CdZn2Au8 [#12] was studied in PBEsol, where its formation energy equals -0.1 eV per atom.
Within PBEsol+U, CaMg6La [P-6m2] is found to have a bulk modulus of 33 GPa.
W2Mo2S7Te [#156] was studied in GFN1-xTB (tight binding) (remark: doubtful: it relaxed to a cell whose proportions differ from the given one's by over 8%), where its mean electron effective mass equals 0.99 electron masses.
Within HISS, AgCu4Ir [#156] (+2% uniaxial deformation along [11-20]) (remark: doubtful: the average over energy may be far from the value at the Fermi level itself, and can even change the other way) is found to have a density of states within about 0.2 eV of the Fermi level of 0.344 states/eV per atom.
Ti3SSe3Te2 [#156] (at the lattice parameters of Hf3SSe3Te2) was studied in rev-vdW-DF2 (remark: doubtful: the average over energy may be far from the value at the Fermi level itself, and can even change the other way), where its density of states within about 0.2 eV of the Fermi level equals 0.487 states/eV per atom.
CrTa2 [#139] was studied in MACE-MPA-0 (machine-learned potential), where its elastic constant C44 equals 78.00 GPa, its Poisson's ratio (Hill average) equals 0.342, its longitudinal speed of sound in a polycrystal equals 5.019 km/s, its transverse speed of sound in a polycrystal equals 2.462 km/s and its elastic Debye temperature equals 326.5 K.
Within r2SCAN+D3(BJ), C8H6I4 [#2] is found to have a calculated smallest direct gap of 2.773 eV.
Pb2HgSnS4 [R-3m] was studied in HSE06, where its volume equals 25 Å³ per atom.
Within r2SCAN+D3(BJ), SnCaAg2O4 [#10] (remark: doubtful: it includes the strain energy of another functional's geometry) is found to have a formation energy of -1.6 eV per atom.
Within PBEsol, Mn4Bi3 [C2/m] is found to have a bulk modulus of 58 GPa.
Within PET-MAD-S 1.6 (machine-learned potential), Zn3RuY3Ge2 [#189] is found to have a formation energy of -0.7 eV per atom.
Within MS-PBEl, RuIr [#164] is found to have a volume of 14 Å³ per atom.